Calculated properties

Cu (001) in contact with Sr-terminated SrSnO3 (010)
functional: r2SCAN+rVV10
spacing: 2.33 Å

NiAl (110) in contact with LaScO3 (001)
functional: r2SCAN+rVV10
spacing: 1.98 Å

TiAl (101) in contact with YAlO3 (010)
functional: r2SCAN+rVV10
spacing: 1.59 Å

Mo (110) in contact with ZnF2 (110)
functional: r2SCAN+rVV10
spacing: 1.78 Å